{"compound": "substitutional Ti atom in the top layer of Ir(100)", "method": "BEEF-vdW on rescaled rev-vdW-DF2 geometries", "remark": "the same calculation in rev-vdW-DF2 missed its lab check on pure metals; the real surface reconstructs, unlike this one", "substitution energy (Ti taken from solid Ti, Ir returned to solid Ir) [eV]": -2.14, "segregation energy (from the like site 3.8 Å deep, negative if this site is favored) [eV]": 0.18}
{"compound": "electron-attachment-induced fragmentation of vapor-phase PO2Cl into POCl⁻ and neutral O", "method": "CCSD(T)//ωB97X-D3(BJ)", "remark": "not checked against measurements", "thermochemical threshold energy at 0 K [eV]": 3.54}
{"compound": "4H-silicon carbide", "system": "C vacancy complexed with O at the C position, 4H polytype, charge +1, spin 1/2, on the hexagonal site of C and the quasi-cubic site of C, about Cs symmetry, nucleus: C with 4 Si at 1.87 to 1.90 Å, 1.87 Å from the atom with the most spin, mean of 2 alike", "method": "PBEsol on HSE06 geometries", "isotropic ¹³C hyperfine coupling a [MHz]": 21.5, "axial ¹³C hyperfine coupling b (A∥ = a + 2b) [MHz]": 5.16, "net spin on the atom (in its Voronoi cell) [electrons]": 0.053}
{"compound": "Ce-substituted Hf0.5Zr0.5O2 (monoclinic, P21/c) with a Ce cation fraction of 3.12%", "system": "stress-free, one quasi-random Zr16Hf15CeO64 cell", "method": "r2SCAN+rVV10", "remark": "not checked against measurements", "energy relative to the polar Pca21 phase [meV per formula unit]": -31.6}